Calculated properties

We ran r²SCAN on Ga-site Cu in CuAu-ordered Ga0.5Al0.5As (an ordered alloy) and found that its dNN(Cu–As) at q = -1 is 2.38 Å, its Δr(Cu) from the lattice site, q = -1 is 0.01 Å, its dNN(Cu–As) at q = -2 is 2.38 Å and its Δr(Cu) from the lattice site, q = -2 is 0.01 Å.